formula & symmetry & case & theory & remark & D(E) averaged from about 0.4 eV below to about 0.4 eV above EF [states/eV per atom] \\
\hline
RhZnSb & F-43m & - & r2SCAN+rVV10+SOC & - & 0.520 \\
TiPdNiSn & F-43m & neutral Ni on the Pd site, 32-atom cell & HSE06 & - & 0.410 \\
InBi3Te4 & I4/mmm & neutral In vacancy, 40-atom cell & HSE06 & doubtful & 0.438 \\
CePd2In8 & C2/m & - & HSE06 & - & 0.450 \\